GaSb (gallium antimonide), Si substitutional on Sb (SiSb), in the q = -1 charge state | DFT-PBEsol (remark: the host's gap nearly or wholly closes in this functional) | Si self-force constant (same in all directions) 10.4 eV/Å²
amorphous In-Ga-Zn oxide (In:Ga:Zn = 2:1:2), In atom (bonded to 6 O at 2.12 to 2.26 Å), defect-free, quenched sample 3 | DFT-r2SCAN (remark: such values missed their lab check, which had only other elements; a learned potential made the glass) | QCC C_Q for In-115 -85 MHz | asymmetry η_Q of the quadrupole coupling tensor 0.71
polar o-phase (Pca21) HfO2 (001) film with 6 layers of metal ions and vacuum on both sides, polar axis along c, 1×2 supercell (52 Å²) with 2 OH⁻ adsorbed on the positive surface and 2 H⁺ on the negative surface, 2 Sm substituting for Hf and 1 oxygen vacancy, dopants in the outermost cation layer of the negative polar surface | LDA on r2SCAN+rVV10 geometries (remark: the same calculation in r2SCAN+rVV10 missed its lab check; the doped film is only metastable with the dopants in the middle) | segregation energy from the film's middle (negative if favorable) -0.366 eV per Sm
gas-phase reaction CH3CCCCH → CH2CCCCH + H | a collision-limit estimate on CCSD(T)//PBE0-D3(BJ) with Lindemann falloff (remark: not checked against measurements) | log10(k_max / s⁻¹) at 300 °C in 100 Pa N2, with k_max an upper bound on the rate constant -16.8
a-GaZnO (Ga:Zn = 1:5), O atom (bonded to 4 Zn; 3.84 Å from the defect) at an O vacancy (charge +2; the missing O was bonded to 4 Zn; nearest metals Zn at 2.1 Å, Zn at 2.3 Å, Zn at 2.3 Å, Zn at 2.4 Å and Zn at 2.9 Å) | LAK on r2SCAN geometries (remark: such values missed their lab check; a learned potential made the glass) | ¹⁷O quadrupolar coupling constant C_Q 1.44 MHz
adsorbed SiH2Cl on Rh(211) | r2SCAN+rVV10//rev-vdW-DF2 (remark: the same calculation in rev-vdW-DF2 missed its lab check; a bond is so stretched that an adsorbate may be little more than its pieces; some starts fell apart, so it may be short-lived; the slab's lower magnetic state isn't used) | ΔE_form with SiH4, HCl and H2 gases as the energy reference -3.46 eV
polar Pca2₁ HfO2 containing Sc on 6.25% of cation sites together with compensating O-site vacancies on 1.56% of O sites, 0 GPa, Hf30Sc2O63 quasirandom supercell, single configuration, single domain, 1-axis on the long axis, 3-axis on the polarization vector as defined from cubic fluorite | r2SCAN+rVV10 (remark: not checked against measurements) | elastic modulus C11 396 GPa | elastic modulus C22 405 GPa | elastic modulus C33 405 GPa | elastic modulus C23 133 GPa | elastic modulus C13 119 GPa | elastic modulus C12 155 GPa
4H-silicon carbide, Co substitutional on C (CoC), 4H polytype, Co displaced from the quasi-cubic C site into a vacancy-interstitial-like configuration, q = +1, defect density 1e20 cm^-3, without phonon-carrier scattering | r2SCAN + T-matrix and Boltzmann transport (remark: this method missed its lab check on dopants that give free carriers; the defect's scattering is probably a little low) | in-plane (⊥ c) lattice thermal conductivity at room temperature 137 W/m·K | κ_L ∥ c at room temperature 130 W/m·K